First-principles data

[rev-vdW-DF2] OH adsorbed on Mo(321) already carrying 7.2 Br adatoms per square nanometre, 1.11 nm² cell: shortest O–Mo bond length between adsorbate and surface = 2.10 angstrom, O–H bond distance in the adsorbate = 0.98 angstrom